DFT results

According to LC-ωPBE-D3(BJ)/SMD//B3LYP-D4, the reaction of HF with SiH2(OH)–Ge(SiH3)3 (model compound for SiGe) that cleaves the Si–Ge linkage in aqueous solution (3 further explicit waters, etchant at 1 mol/L, associative path) (remark: this method missed its lab check; ωB97M-V's barriers for Ge and SiGe are far above those from measured etch rates) has a Gibbs energy barrier at 25 °C (largest rise from the reactants or any minimum reached first) of 65.5 kJ/mol and a log10 of the Eyring rate per bond in s⁻¹ (25 °C, 1 mol/L of etchant) of 1.3.